formula	symmetry	system	functional	remark	result
In2TiF6	#12	-	r²SCAN+U	-	mean atomic volume 16.7 Å3/atom
YMnGeO5	#15	-	r2SCAN	-	max. AM spin splitting 0.29 eV; avg. altermagnetic splitting ΔE_avg 0.066 eV; energy by which the lowest altermagnetic ordering is favored over its best non-AM competitor 0.2 meV per magnetic atom
VCrNi2	#119	-	r2SCAN	-	bulk modulus B0 181 GPa
Lu2VMnC3	#8	double counting: fixed, bands: r2scan, kelvin: 600	r²SCAN+DMFT at 600 K with a fixed double counting, paramagnetic	-	paramagnetic DMFT band gap 0.0 eV; max. long-lived local moment mz (DMFT, PM phase) 0.61 Bohr magnetons; largest instantaneous local magnetic moment along one axis from DMFT 2.04 Bohr magnetons
SmCrCoSi2	#129	-	r2SCAN	4f moments left out	max. atomic moment 2.90 Bohr magnetons; μ0M 0.00 T; magnitude of the spin polarisation of the Fermi-level density of states 0.00 %; ferromagnetic stabilization energy relative to the lowest competing magnetic order -284 meV per magnetic atom
Cu2ScAlCr8S16	#115	-	r2SCAN	-	crystal density 3.74 g cm⁻³; energy relative to the most stable decomposition products 9 meV per atom; cohesive energy per atom 4.35 eV per atom
Mg3CrRu2	#119	double counting: fixed, bands: pbesol, kelvin: 600	PBEsol+DMFT at 600 K with a fixed double counting, paramagnetic	-	paramagnetic DMFT band gap 0.0 eV; m*/m_band (DMFT) 1.50; Sommerfeld constant per formula unit calculated within DMFT 21.4 mJ/(mol K²); max. long-lived local moment mz (DMFT, PM phase) 1.10 Bohr magnetons; largest instantaneous local magnetic moment along one axis from DMFT 2.33 Bohr magnetons
YGa4	#11	-	the learned potential PET-MAD, at its own relaxed structure and not DFT's	-	V0 (MLIP-relaxed structure) 19.61 Å3/atom; formation energy from a machine learning potential at its own optimized geometries -0.482 eV per atom; ML-potential decomposition energy (negative if stable, all structures relaxed with the same potential) -2 meV per atom
Mn4AlSnGe	#99	-	r2SCAN	-	mean atomic volume 15.8 Å3/atom
MnF2	#186	-	r²SCAN+U	-	net spin moment 0.00 μB/atom
marcasite-type MnSb2	-	double counting: fixed, bands: pbesol, kelvin: 600	PBEsol+DMFT at 600 K with a fixed double counting	-	minimum of the magnetic-ion character at the VBM and at the CBM (DMFT, 0 if gapless or if the gap is set by a wide band) 0.00 %; DMFT average long-lived local moment per Mn atom 2.11 Bohr magnetons
KCu2Ni2S3	#99	-	r2SCAN	-	crystal density 4.74 g cm⁻³; cohesive energy per atom 3.87 eV per atom; electronic DOS g(EF) 0.411 per eV per atom